Simulation summary

orthorhombic Br3Cs2FPd (space group Amm2) by r²SCAN+rVV10 -> mean Bader effective charge Q_B of Cs 0.86 e, mean Bader effective charge Q_B of Pd 0.57 e, mean Bader effective charge Q_B of Br -0.51 e, mean Bader effective charge Q_B of F -0.75 e
orthorhombic CuErSrTe3 (space group Cmcm) by r²SCAN+rVV10 -> mean Bader effective charge Q_B of Sr 1.49 e, mean Bader effective charge Q_B of Er 1.78 e, mean Bader effective charge Q_B of Cu 0.14 e, mean Bader effective charge Q_B of Te -1.14 e
cubic CaPtZn4 (space group F-43m) by r²SCAN -> mean Bader effective charge Q_B of Ca 1.32 e, mean Bader effective charge Q_B of Pt -1.21 e, mean Bader effective charge Q_B of Zn -0.03 e
Pd4Zn8In (space group Pmm2) by r²SCAN -> mean Bader effective charge Q_B of Pd -0.58 e, mean Bader effective charge Q_B of Zn 0.25 e, mean Bader effective charge Q_B of In 0.29 e
rhombohedral P2SbSn4 (space group R-3m) by r²SCAN+rVV10 -> mean Bader effective charge Q_B of Sn 0.59 e, mean Bader effective charge Q_B of Sb -0.52 e, mean Bader effective charge Q_B of P -0.92 e
triclinic CoO8RaS2 (space group P-1) by r²SCAN+U -> mean Bader effective charge Q_B of Ra 1.76 e, mean Bader effective charge Q_B of Co 1.54 e, mean Bader effective charge Q_B of S 4.09 e, mean Bader effective charge Q_B of O -1.44 e
monoclinic Cr2Cu3Pd4 (space group C2/m) by r²SCAN -> mean Bader effective charge Q_B of Cr 0.94 e, mean Bader effective charge Q_B of Pd -0.50 e, mean Bader effective charge Q_B of Cu 0.04 e
trigonal AcKLi2Sb2 (space group P-3m1) by r²SCAN+rVV10 -> mean Bader effective charge Q_B of K 0.74 e, mean Bader effective charge Q_B of Li 0.86 e, mean Bader effective charge Q_B of Ac 1.74 e, mean Bader effective charge Q_B of Sb -2.10 e